Calculated properties

B1 Ir1 Mg1 Pd2 (P4/mmm) by DFT-r2SCAN -> shortest Ir–B bond length 2.03 angstrom, shortest Pd–B bond length 2.08 angstrom, shortest Mg–Pd bond length 2.91 angstrom
ordered RbI0.6Br0.4 (C2/m) by r²SCAN + spin-orbit coupling -> spin splitting ΔEVB 0.00 meV, VB spin-splitting coefficient α 0.00 eV Å, spin splitting ΔCB 0.00 meV, SOC-induced spin-splitting parameter α (conduction band) 0.00 eV Å